Relaxed structures from a DFT study of Te on Sb's site at the Sb core of the 90° Shockley partial in AlSb (F-43m)

They can include metastable forms and reference structures, such as a clean host or a free molecule. Learned potentials proposed many of the starting structures, and made any amorphous part.

The defect in the dipole's cell (Al288Sb287Te, charge -1), relaxed in r2SCAN:
576
Lattice="21.3824 -21.4636 0.0156 23.9224 21.4636 -0.0279 0 0 17.4789" pbc="T T T"
Sb 22.256 -18.339 0.023
Al 24.753 -17.442 0.027
Sb 24.639 -14.765 0.021
Al 19.626 -13.833 0.017
Al 27.125 -13.833 0.016
Sb 11.97 -11.158 0.012
Sb 19.576 -11.152 0.019
Sb 27.08 -11.172 0.016
Al 22.101 -10.268 0.02
Sb 29.584 -7.651 0.016
Sb 22.132 -7.587 0.028
Al 32.094 -6.814 0.021
Al 9.365 -6.669 0.017
Al 17.097 -6.675 0.015
Al 24.656 -6.693 0.028
Sb 32.106 -4.159 0.029
Sb 9.269 -3.991 0.025
Sb 17.23 -4 0.017
Sb 24.801 -4.011 0.041
Al 4.165 -3.129 0.019
Al 19.797 -3.108 0.033
Al 27.339 -3.107 0.036
Sb 20.203 -0.449 0.04
Al 30.639 0.364 0.032
Al 1.253 0.453 0.049
Sb 30.822 3.049 0.023
Sb 8.313 3.114 -0.004
Sb 23.054 3.135 0.032
Sb 15.648 3.265 0.008
Al 33.438 3.9 -0.008
Al 25.602 4.026 0.039
Al 18.133 4.105 0.017
Sb 33.384 6.617 -0.008
Sb 25.706 6.705 0.02
Sb 18.202 6.763 0.002
Al 20.703 7.643 0.007
Al 28.251 7.573 0.022
Al 35.911 7.598 -0.017
Sb 13.213 10.257 -0.011
Sb 20.715 10.312 -0.004
Sb 28.273 10.261 0.005
Al 15.717 11.13 -0.01
Al 23.225 11.199 -0.003
Al 30.806 11.161 -0.007
Sb 15.688 13.786 -0.019
Sb 30.768 13.85 -0.011
Sb 23.173 13.873 -0.013
Al 18.161 14.738 -0.018
Al 25.69 14.758 -0.01
Sb 25.57 17.433 -0.016
Sb 3.797 -0.46 0.112
Sb 27.934 -0.468 0.06
Al 8.654 0.424 0.076
Al 22.746 0.465 0.06
Al 15.097 0.679 0.338
Al 12.733 0.662 1.418
Sb 13.32 -3.885 2.03
Al 13.259 -6.589 2.124
Sb 38.004 -0.462 2.15
Al 35.511 0.433 2.072
Sb 11.95 3.172 2.071
Al 9.483 7.628 2.133
Sb 18.5 -18.309 2.202
Al 21.012 -17.42 2.21
Sb 20.883 -14.744 2.204
Sb 28.373 -14.731 2.184
Al 23.394 -13.859 2.205
Al 15.825 -13.82 2.198
Sb 23.342 -11.183 2.204
Sb 30.83 -11.183 2.179
Sb 15.782 -11.131 2.192
Al 33.348 -10.351 2.188
Al 25.849 -10.289 2.207
Al 10.701 -10.228 2.201
Al 18.318 -10.244 2.206
Sb 33.328 -7.701 2.195
Sb 18.344 -7.56 2.216
Sb 25.865 -7.617 2.213
Sb 10.706 -7.515 2.198
Al 28.378 -6.753 2.21
Al 35.823 -6.821 2.174
Al 20.887 -6.68 2.213
Sb 35.788 -4.162 2.162
Sb 28.456 -4.079 2.234
Sb 5.485 -4.005 2.213
Sb 21.027 -4 2.226
Al 15.966 -3.057 2.176
Al 23.576 -3.097 2.222
Al 38.218 -3.148 2.175
Sb 24.007 -0.438 2.24
Al 26.615 0.442 2.238
Al 19.045 0.462 2.239
Al 42.804 0.485 2.187
Sb 4.614 3.11 2.196
Sb 19.307 3.138 2.202
Sb 26.891 3.115 2.212
Sb 34.82 3.052 2.158
Al 29.488 3.938 2.213
Al 21.817 4.048 2.21
Al 37.339 4.043 2.165
Al 7.074 4.07 2.154
Al 14.394 4.152 2.162
Sb 29.544 6.643 2.192
Sb 21.928 6.725 2.195
Sb 37.22 6.726 2.169
Sb 14.46 6.793 2.189
Al 32.092 7.549 2.172
Al 16.966 7.629 2.191
Al 24.449 7.619 2.196
Sb 16.967 10.286 2.183
Sb 24.48 10.298 2.186
Sb 32.103 10.26 2.173
Al 19.461 11.191 2.183
Al 27.007 11.186 2.184
Sb 19.409 13.86 2.174
Sb 26.971 13.869 2.18
Al 21.906 14.76 2.174
Al 29.5 14.774 2.18
Sb 21.779 17.432 2.167
Al 24.275 18.331 2.169
Sb 23.939 21.005 2.188
Al 30.982 -3.294 2.272
Al 8.011 -3.047 2.252
Sb 16.554 -0.439 2.271
Al 5.104 0.453 2.277
Sb 7.705 -0.374 2.431
Sb 31.506 -0.665 2.49
Sb 34.12 -0.689 3.991
Sb 12.779 -0.404 3.95
Sb 14.506 -7.505 4.347
Al 34.508 -3.323 4.313
Al 12.162 -2.999 4.276
Sb 15.565 3.117 4.326
Al 33.407 3.889 4.342
Al 10.748 4.112 4.281
Sb 33.37 6.608 4.346
Sb 10.73 6.767 4.303
Sb 22.259 -18.339 4.398
Al 24.76 -17.442 4.399
Sb 24.633 -14.77 4.391
Sb 17.1 -14.726 4.384
Al 27.132 -13.878 4.385
Al 19.623 -13.842 4.39
Sb 11.968 -11.166 4.382
Sb 19.576 -11.163 4.386
Sb 27.073 -11.211 4.388
Al 22.098 -10.278 4.389
Al 29.577 -10.344 4.373
Al 14.496 -10.213 4.368
Sb 29.561 -7.691 4.394
Sb 22.128 -7.599 4.393
Al 32.082 -6.913 4.401
Al 24.647 -6.698 4.396
Al 17.07 -6.645 4.397
Al 9.449 -6.546 4.39
Sb 32.075 -4.283 4.448
Sb 17.166 -3.957 4.41
Sb 24.779 -4.019 4.406
Sb 39.435 -4.045 4.37
Sb 9.479 -3.814 4.4
Al 4.134 -3.139 4.388
Al 19.756 -3.092 4.4
Al 27.305 -3.12 4.424
Sb 3.766 -0.468 4.397
Sb 41.614 -0.437 4.382
Al 15.279 0.431 4.428
Al 1.232 0.453 4.395
Al 22.713 0.467 4.411
Al 39.091 0.496 4.374
Sb 23.059 3.136 4.386
Sb 30.77 3.065 4.431
Sb 8.253 3.248 4.37
Sb 38.63 3.154 4.36
Al 18.064 4.025 4.378
Al 25.605 4.033 4.382
Al 41.152 4.06 4.364
Sb 18.173 6.701 4.375
Sb 25.717 6.715 4.372
Al 13.224 7.637 4.37
Al 20.676 7.61 4.379
Al 28.262 7.593 4.362
Al 35.902 7.589 4.354
Sb 13.212 10.282 4.368
Sb 20.699 10.286 4.371
Sb 28.299 10.288 4.359
Al 15.716 11.15 4.365
Al 23.21 11.183 4.37
Al 30.837 11.205 4.355
Sb 15.681 13.807 4.355
Sb 23.16 13.859 4.363
Sb 30.838 13.915 4.356
Al 18.158 14.747 4.36
Al 25.674 14.747 4.362
Sb 25.546 17.422 4.36
Al 20.527 18.347 4.356
Sb 27.765 -0.461 4.497
Sb 20.154 -0.431 4.469
Al 30.356 0.413 4.622
Al 8.832 0.658 4.712
Al 11.191 0.651 5.799
Al 35.171 0.442 6.278
Sb 11.926 3.164 6.448
Sb 15.768 -11.148 6.549
Al 35.802 -6.806 6.547
Sb 35.736 -4.149 6.515
Al 38.159 -3.127 6.529
Sb 37.743 -0.46 6.457
Sb 34.743 3.082 6.53
Al 14.419 4.04 6.525
Al 37.297 4.015 6.546
Sb 14.447 6.708 6.538
Sb 37.194 6.703 6.543
Al 32.077 7.548 6.53
Al 9.486 7.603 6.506
Sb 24.478 10.281 6.55
Sb 32.098 10.258 6.538
Al 27.005 11.166 6.545
Sb 26.963 13.847 6.541
Al 29.488 14.747 6.537
Al 21.899 14.76 6.549
Sb 21.774 17.435 6.547
Sb 18.486 -18.322 6.586
Al 21.001 -17.431 6.586
Sb 20.872 -14.754 6.58
Sb 28.367 -14.734 6.585
Al 23.385 -13.871 6.579
Al 15.801 -13.838 6.562
Sb 23.328 -11.195 6.577
Sb 30.828 -11.206 6.554
Al 33.342 -10.365 6.574
Al 18.306 -10.266 6.568
Al 25.835 -10.305 6.57
Al 10.698 -10.237 6.566
Sb 33.323 -7.726 6.588
Sb 18.338 -7.585 6.566
Sb 25.841 -7.635 6.582
Sb 10.704 -7.525 6.572
Al 28.352 -6.78 6.582
Al 20.876 -6.7 6.574
Al 13.253 -6.593 6.553
Sb 28.407 -4.114 6.611
Sb 5.462 -4.04 6.559
Sb 21.005 -4.024 6.573
Sb 13.31 -3.886 6.551
Al 30.926 -3.349 6.65
Al 7.976 -3.071 6.565
Al 23.544 -3.117 6.582
Al 15.922 -3.029 6.617
Sb 23.906 -0.452 6.588
Al 4.894 0.438 6.62
Al 18.836 0.464 6.642
Al 26.421 0.483 6.588
Al 42.783 0.469 6.591
Sb 4.608 3.115 6.572
Sb 19.281 3.123 6.568
Sb 26.842 3.139 6.575
Al 21.806 4.025 6.566
Al 29.421 4.009 6.571
Al 7.078 4.071 6.583
Sb 21.925 6.707 6.56
Sb 29.515 6.692 6.556
Al 16.944 7.607 6.557
Al 24.448 7.602 6.557
Sb 16.954 10.274 6.554
Al 19.452 11.184 6.555
Sb 19.399 13.858 6.55
Al 24.274 18.335 6.552
Sb 23.958 21.013 6.577
Sb 7.383 -0.451 6.668
Sb 16.226 -0.358 6.787
Sb 31.383 -0.728 6.901
Sb 33.971 -0.683 8.349
Sb 11.16 -0.43 8.315
Al 11.792 -3.03 8.638
Al 10.761 4.094 8.646
Al 14.491 -10.264 8.739
Al 29.573 -10.349 8.74
Sb 14.53 -7.569 8.715
Sb 39.385 -4.031 8.732
Al 34.472 -3.308 8.68
Sb 41.457 -0.45 8.721
Sb 8.318 3.112 8.736
Sb 38.575 3.086 8.727
Sb 15.652 3.265 8.746
Al 33.289 3.875 8.716
Al 41.099 4.032 8.735
Sb 33.331 6.597 8.715
Sb 10.723 6.747 8.69
Sb 18.206 6.757 8.745
Al 13.23 7.592 8.724
Al 20.709 7.635 8.748
Al 28.242 7.587 8.747
Al 35.87 7.561 8.728
Sb 13.217 10.24 8.73
Sb 20.718 10.305 8.738
Sb 28.271 10.27 8.737
Al 15.705 11.156 8.735
Al 23.228 11.191 8.737
Al 30.809 11.152 8.73
Sb 15.657 13.82 8.732
Sb 30.772 13.843 8.727
Sb 23.175 13.865 8.73
Al 18.133 14.761 8.723
Al 25.692 14.75 8.731
Sb 25.574 17.426 8.727
Al 20.482 18.35 8.715
Sb 22.26 -18.346 8.769
Al 24.754 -17.448 8.77
Sb 24.632 -14.775 8.763
Sb 17.065 -14.749 8.754
Al 19.595 -13.857 8.761
Al 27.118 -13.849 8.757
Sb 11.953 -11.186 8.755
Sb 19.553 -11.175 8.76
Sb 27.063 -11.193 8.758
Al 22.079 -10.289 8.762
Sb 29.551 -7.699 8.762
Sb 22.1 -7.61 8.768
Al 32.068 -6.924 8.781
Al 9.367 -6.671 8.758
Al 17.084 -6.688 8.754
Al 24.62 -6.717 8.769
Sb 32.056 -4.297 8.819
Sb 9.274 -3.992 8.766
Sb 17.215 -4.011 8.753
Sb 24.724 -4.04 8.78
Al 4.168 -3.134 8.761
Al 19.779 -3.119 8.764
Al 27.239 -3.142 8.786
Sb 20.162 -0.457 8.762
Sb 27.513 -0.468 8.799
Al 1.258 0.447 8.801
Al 8.666 0.423 8.818
Al 30.018 0.425 8.846
Al 38.84 0.392 8.789
Al 22.687 0.469 8.763
Sb 23.04 3.134 8.759
Sb 30.655 3.055 8.75
Al 25.583 4.035 8.762
Al 18.14 4.098 8.757
Sb 25.7 6.711 8.75
Sb 3.801 -0.465 8.857
Al 15.111 0.677 9.078
Al 12.745 0.66 10.162
Sb 13.321 -3.888 10.773
Sb 11.956 3.169 10.812
Sb 18.487 -18.328 10.931
Al 20.998 -17.429 10.944
Sb 20.871 -14.754 10.941
Sb 28.372 -14.738 10.924
Al 15.752 -13.89 10.937
Al 23.383 -13.867 10.943
Sb 15.744 -11.186 10.932
Sb 23.331 -11.192 10.943
Sb 30.828 -11.197 10.921
Al 33.353 -10.39 10.935
Al 18.284 -10.281 10.946
Al 25.838 -10.296 10.947
Al 10.695 -10.237 10.942
Sb 33.334 -7.752 10.944
Sb 10.704 -7.522 10.939
Al 28.359 -6.753 10.944
Al 35.781 -6.754 10.922
Al 13.257 -6.595 10.865
Sb 35.727 -4.083 10.904
Al 15.968 -3.061 10.92
Al 38.169 -3.051 10.912
Sb 37.471 -0.479 10.916
Al 33.767 0.357 10.906
Al 42.736 0.456 10.886
Sb 34.553 2.958 10.907
Sb 4.62 3.106 10.935
Sb 19.313 3.13 10.945
Al 37.197 3.879 10.903
Al 7.078 4.065 10.894
Al 14.4 4.149 10.904
Sb 37.134 6.605 10.908
Sb 21.935 6.716 10.938
Sb 29.511 6.68 10.934
Sb 14.464 6.789 10.933
Al 32.075 7.534 10.92
Al 9.482 7.617 10.874
Al 16.967 7.633 10.929
Al 24.456 7.61 10.942
Sb 32.098 10.248 10.916
Sb 16.963 10.294 10.919
Sb 24.484 10.29 10.928
Al 19.458 11.195 10.919
Al 27.011 11.178 10.928
Sb 19.397 13.865 10.904
Sb 26.975 13.862 10.92
Al 21.897 14.759 10.907
Al 29.504 14.767 10.92
Sb 21.764 17.43 10.891
Al 24.261 18.327 10.9
Sb 23.896 20.998 10.906
Sb 18.317 -7.591 10.957
Sb 25.849 -7.624 10.95
Al 20.857 -6.704 10.955
Sb 28.434 -4.079 10.955
Sb 5.491 -4.011 10.951
Sb 20.981 -4.022 10.97
Al 30.936 -3.211 10.959
Al 23.519 -3.116 10.968
Al 8.016 -3.049 10.991
Sb 31.194 -0.531 10.974
Sb 16.564 -0.443 11.019
Sb 23.829 -0.445 10.99
Al 5.115 0.45 11.013
Al 19.058 0.455 10.992
Al 26.359 0.479 10.993
Sb 26.829 3.13 10.955
Al 21.825 4.037 10.957
Al 29.414 3.994 10.951
Sb 7.715 -0.375 11.17
Sb 12.787 -0.405 12.696
Al 38.971 0.411 12.942
Al 12.164 -3 13.017
Al 10.751 4.11 13.022
Sb 10.732 6.765 13.046
Sb 22.262 -18.341 13.124
Al 24.761 -17.443 13.132
Sb 24.633 -14.771 13.126
Sb 17.078 -14.75 13.113
Al 19.604 -13.857 13.123
Al 27.131 -13.878 13.122
Sb 11.959 -11.186 13.119
Sb 19.563 -11.177 13.124
Sb 27.071 -11.212 13.124
Al 22.087 -10.288 13.128
Al 29.575 -10.344 13.109
Al 14.485 -10.227 13.106
Sb 29.554 -7.692 13.122
Sb 22.114 -7.61 13.132
Sb 14.5 -7.516 13.087
Al 32.072 -6.912 13.11
Al 17.064 -6.653 13.14
Al 24.631 -6.708 13.134
Al 9.449 -6.547 13.129
Sb 32.064 -4.283 13.101
Sb 24.747 -4.032 13.142
Sb 39.417 -4.041 13.074
Sb 9.48 -3.815 13.14
Al 34.493 -3.312 13.134
Al 4.133 -3.141 13.12
Al 27.264 -3.136 13.137
Sb 3.763 -0.47 13.12
Sb 41.548 -0.445 13.078
Al 1.229 0.449 13.098
Al 30.076 0.436 13.133
Sb 15.569 3.115 13.07
Sb 23.058 3.133 13.149
Sb 30.679 3.066 13.144
Sb 38.594 3.093 13.069
Sb 8.256 3.248 13.111
Al 33.317 3.873 13.117
Al 18.069 4.021 13.12
Al 41.113 4.034 13.076
Sb 33.342 6.595 13.116
Sb 18.176 6.698 13.111
Sb 25.717 6.713 13.131
Al 13.227 7.632 13.116
Al 20.68 7.606 13.119
Al 28.262 7.592 13.13
Al 35.879 7.562 13.092
Sb 13.215 10.276 13.121
Sb 20.7 10.284 13.104
Sb 28.299 10.287 13.113
Al 15.711 11.168 13.098
Al 23.211 11.18 13.108
Al 30.838 11.199 13.101
Sb 15.667 13.828 13.08
Sb 23.159 13.856 13.094
Sb 30.839 13.911 13.098
Al 25.674 14.744 13.098
Al 18.148 14.756 13.089
Sb 25.545 17.419 13.088
Al 20.51 18.348 13.076
Sb 17.162 -3.964 13.157
Al 19.751 -3.098 13.157
Sb 27.567 -0.465 13.166
Sb 20.146 -0.436 13.246
Al 15.287 0.429 13.176
Al 22.7 0.467 13.224
Al 25.604 4.03 13.155
Sb 34.046 -0.685 13.432
Al 8.833 0.658 13.452
Al 11.191 0.649 14.539
Sb 31.472 -0.686 15.087
Sb 37.969 -0.465 15.248
Sb 11.926 3.162 15.19
Al 9.487 7.612 15.245
Sb 18.49 -18.319 15.292
Al 21.004 -17.429 15.308
Sb 20.877 -14.751 15.309
Sb 28.369 -14.729 15.323
Al 23.389 -13.866 15.313
Al 15.815 -13.829 15.296
Sb 23.335 -11.189 15.313
Sb 30.83 -11.193 15.292
Sb 15.776 -11.141 15.286
Al 18.314 -10.259 15.307
Al 25.843 -10.295 15.307
Al 33.339 -10.336 15.312
Al 10.699 -10.236 15.303
Sb 33.321 -7.688 15.316
Sb 18.347 -7.579 15.307
Sb 25.854 -7.624 15.315
Sb 10.704 -7.523 15.31
Al 28.365 -6.76 15.309
Al 35.817 -6.814 15.3
Al 20.886 -6.694 15.318
Al 13.254 -6.592 15.292
Sb 35.78 -4.158 15.283
Sb 28.436 -4.093 15.314
Sb 5.458 -4.038 15.295
Sb 21.024 -4.017 15.324
Sb 13.31 -3.884 15.293
Al 30.955 -3.303 15.276
Al 7.972 -3.07 15.302
Al 23.569 -3.109 15.34
Al 38.209 -3.146 15.274
Al 4.885 0.439 15.349
Al 35.483 0.458 15.325
Al 42.809 0.474 15.251
Sb 4.606 3.118 15.308
Sb 19.282 3.125 15.316
Sb 26.87 3.125 15.345
Sb 34.792 3.068 15.28
Al 14.418 4.039 15.267
Al 21.807 4.028 15.323
Al 29.453 3.978 15.345
Al 37.324 4.029 15.26
Al 7.076 4.074 15.321
Sb 14.448 6.707 15.284
Sb 21.925 6.709 15.306
Sb 29.528 6.671 15.321
Sb 37.211 6.714 15.274
Al 16.944 7.606 15.288
Al 24.448 7.603 15.309
Al 32.083 7.551 15.297
Sb 16.957 10.272 15.277
Sb 24.476 10.283 15.294
Sb 32.099 10.261 15.288
Al 19.453 11.184 15.287
Al 27.004 11.167 15.294
Sb 26.96 13.848 15.282
Sb 19.404 13.856 15.272
Al 29.485 14.749 15.274
Al 21.903 14.762 15.278
Sb 21.779 17.436 15.263
Al 24.277 18.336 15.276
Sb 23.976 21.016 15.283
Al 15.923 -3.028 15.364
Sb 7.376 -0.45 15.402
Sb 23.983 -0.449 15.382
Al 18.84 0.466 15.411
Al 26.535 0.459 15.417
Sb 16.229 -0.358 15.539
Sb 11.148 -0.432 17.054
Al 11.787 -3.029 17.377
Te 34.324 -0.602 17.447
Al 39.136 0.5 17.429
Al 10.757 4.098 17.384
Sb 10.72 6.751 17.428
Sb 17.102 -14.716 17.486
Al 29.59 -10.311 17.477
Al 14.509 -10.243 17.475
Sb 14.542 -7.552 17.454
Sb 39.44 -4.053 17.464
Al 34.587 -3.282 17.463
Sb 41.646 -0.439 17.459
Sb 38.64 3.154 17.451
Al 41.159 4.067 17.457
Al 13.224 7.605 17.462
Al 20.53 18.343 17.453
